Calculated properties

Q: What does r2SCAN+D4 give for POBr$_{9}$ (space group #173)?
A: The calculated Kane energy parameter of the lowest vertical band-to-band transition is 0.00 eV.

Q: What does r2SCAN, of the electrons alone, at long wavelengths give for ScI$_{3}$Cl$_{2}$ (space group #15)?
A: The birefringence Δn is 0.468 and the real part of the refractive index is 2.071.

Task: estimate the DFT-r2SCAN result for TaLuN$_{2}$ (space group #194).
Answer: calculated E$_{gap}$ 0.00 eV

Task: estimate the DFT-r2SCAN result for BeCu$_{2}$SiS$_{4}$ (space group #82).
Answer: mean atomic volume 16.6 Å3/atom

Q: What does DFT-r2SCAN give for NbP$_{3}$ (space group #62)?
A: The ΔH$_{f}$ is -0.38 eV per atom.

Q: What does PBEsol with the coupling to phonons give for D022 Al$_{3}$Hf?
A: The electronic specific heat coefficient γ is 3.52 mJ/(mol K²).

Task: estimate the r2SCAN, initial state alone result for Rh$_{2}$LiP$_{2}$ (space group #115) (element: Rh).
Answer: average rhodium 3d5/2 XPS binding energy (initial-state estimate) 307.87 eV and site-to-site spread (max − min) of Rh 3d5/2 binding energies in the initial-state approximation 0.10 eV

Task: estimate the DFT-r2SCAN result for Al$_{3}$PdLa$_{3}$Ge$_{2}$ (space group #189).
Answer: mean atomic volume 22.9 Å3/atom

Task: estimate the GW (G₀W₀@r2SCAN) result for HgRb$_{2}$Te$_{2}$ (space group #36).
Answer: calculated E$_{gap}$ 1.39 eV

Task: estimate the DFT-r2SCAN result for AuYSi (space group #194).
Answer: net magnetization 0.00 μB per atom

Task: estimate the DFT-r2SCAN result for PtSr$_{3}$ (space group #63).
Answer: mean atomic volume 38.3 Å3/atom

Task: estimate the DFT-r2SCAN result for RuCeSi (space group #129).
Answer: ΔH$_{f}$ -0.83 eV per atom